Rh3Si4 (Pnma): theory against experiment

Density: calculated: r²SCAN 7.04 g/cm³ | experiment: 7.075 g/cm³ (orthorhombic, X-ray density); 7.1 g/cm³ (Rh3Si4 type)